Task: estimate the HSE06 hybrid DFT result for the Ga–vacancy complex (Ga_Mg–Vac_O) in periclase (MgO) (charge 0, spin 1/2, about C4v symmetry, nucleus: Mg with 6 O at 2.03 to 2.12 Å, 4.25 Å from the atom with the most spin, mean of 4 alike) (remark: the isotropic part lacks core polarization).
Answer: ²⁵Mg Fermi contact term a_iso -2.68 MHz and ²⁵Mg axial hyperfine parameter b (A∥ = a + 2b) -0.20 MHz